First-principles data

Formula, System, Functional, Remark, H–N separation at the saddle point for the bond that forms [Å], Si–O separation at the saddle point for the bond that forms [Å], dTS(O–H) of the bond cleaved in the reaction [Å], dTS(Si–N) of the bond cleaved in the reaction [Å], Lower bound for the imaginary normal-mode frequency of the first-order saddle point [cm-1], ZPE correction to ETS (reference: separated reactants) [eV]
methylated amorphous SiO2 with 2.8 Si-CH3/nm² and 1.4 OH/nm² (model of SiOCH), "reaction O-H* + SiMe(NMe2)3 → O-SiMe(NMe2)2* + HNMe2 (SiMe(NMe2)3 = tris(dimethylamino)(methyl)silane), 1.45 nm² supercell", r²SCAN+rVV10, one patch of a glass that a learned potential made; the slab may have a lower form, 1.04, 2.39, 1.74, 1.90, 81, 0.16